clean In0.5Ga0.5As(110), Xe atom (no bond to the surface) of reacted XeF2 (split into Xe (with no bond to the surface), F (on Ga) and F (on As)), adsorbed at a surface density of 0.69 × 10¹⁴ per cm²
functional: HSE06 ΔSCF on r²SCAN+rVV10 geometries
remark: not checked against measurements; the alloy is an ordered stand-in; other products may be lower
Xe 3d5/2 binding energy shift relative to Xe bonded to 2 F in gas-phase XeF2: -4.70 eV